First-principles data

Compound & Case & Method & Remark & Result \\
\hline
4H-carborundum & complex formed by a gallium-on-silicon substitution and a silicon monovacancy, hk configuration on Si sites, total magnetic moment 3 μ_B for q = -2 and 2 μ_B for q = -3 & DD-r²SCAN & the spin is unsure; the pair isn't bound at some charges; such values missed their lab check & emission FWHM at 0 K for hole capture in charge state -3 0.39 eV \\
anatase (titanium(IV) oxide) & nickel-on-titanium substitution, spin state with total moment 0 μB for defect charge 0 and 1 μB for defect charge -1 & DD-r²SCAN & the same atoms are lower as another defect; such values missed their lab check & free-to-bound emission linewidth at 0 K (electron capture in charge state 0) 0.61 eV \\